Computed values

Compound & Space group & System & Functional & Remark & Result \\
\hline
one Mo atom on a free-standing pristine MoTe2 monolayer with the trigonal prismatic 1H structure & - & - & r2SCAN+rVV10 & this method missed its lab check & binding energy (at its deepest site, against the free atom, positive if bound) 3.81 eV; energy relative to the free atom (at the transition state for passing through) 0.02 eV; energy relative to bulk Mo (at its deepest site) 2.18 eV; energy relative to bulk Mo (at the transition state for passing through) 6.02 eV \\
one Mo atom on free-standing graphene with a single C vacancy whose 3 rim atoms are replaced by N & - & - & HSE06+rVV10 on r2SCAN+rVV10 geometries & the same calculation in r2SCAN+rVV10 missed its lab check & binding energy (at its deepest site, against the free atom, positive if bound) 3.95 eV; energy relative to the free atom (at the transition state for passing through) -1.14 eV; energy relative to an adatom on the pristine sheet (at its deepest site) -3.68 eV; energy relative to an adatom on the pristine sheet (at the transition state for passing through) -0.87 eV \\
Cu & Fm-3m, no. 225 & W_Cu + N_i defect complex, 108-site supercell, pair separation 4.10 Å, 1 common host neighbor, N coordinated by 6 Cu & RPBE on rescaled r2SCAN geometries & not checked against measurements & binding energy (positive if they attract) 0.064 eV \\
single Mn atom on unsupported 1H-phase MoSe2 monolayer with a pore left by removing one Mo and its full shell of six Se & - & - & HSE06+rVV10 on r2SCAN+rVV10 geometries & the same calculation in r2SCAN+rVV10 missed its lab check; the empty opening is metastable; a lower state that displaces an atom of the sheet isn't counted & binding energy (at its deepest site, against the free atom, positive if bound) 4.56 eV; energy relative to an adatom on the pristine sheet (at its deepest site) -3.88 eV \\
Cs on free-standing graphene with a quadruple vacancy formed by removing one C and its three nearest neighbours & - & - & RPBE on r2SCAN+rVV10 geometries & the same calculation in r2SCAN+rVV10 missed its lab check & binding energy (at its deepest site, against the free atom, positive if bound) 2.51 eV; energy relative to the free atom (at the transition state for passing through) 5.04 eV; energy relative to an adatom on the pristine sheet (at its deepest site) -1.42 eV; energy relative to an adatom on the pristine sheet (at the transition state for passing through) 6.14 eV \\
Ir & Fm-3m, no. 225 & interstitial-interstitial C–H complex, separated by 4.08 Å, 1 host atom adjacent to both, 6 Ir around C, 6 Ir around H, 108-site supercell & r2SCAN & not checked against measurements & binding energy (positive if they attract) -0.119 eV \\
single Li atom on unsupported 1H-phase WS2 monolayer with a pore left by removing one W and its full shell of six S & - & - & rev-vdW-DF2 on r2SCAN+rVV10 geometries & the same calculation in r2SCAN+rVV10 missed its lab check; the empty opening is metastable & binding energy (at its deepest site, against the free atom, positive if bound) 3.48 eV; energy relative to the free atom (at the transition state for passing through) -3.47 eV; energy relative to an adatom on the pristine sheet (at its deepest site) -2.19 eV; energy relative to an adatom on the pristine sheet (at the transition state for passing through) -2.18 eV \\
Al & Fm-3m, no. 225 & Cu-F complex (substitutional Cu and off-center substitutional F on two Al sites), 108-site supercell, pair separation 4.51 Å, lattice-site separation 4.88 Å, 1 common host neighbor, F coordinated by 3 Al & r2SCAN & this method missed its lab check on indium's pairs in Cu and Ag; may include binding to the vacancy beside F; may not be converged with the k-mesh & binding energy (positive if they attract) 0.034 eV \\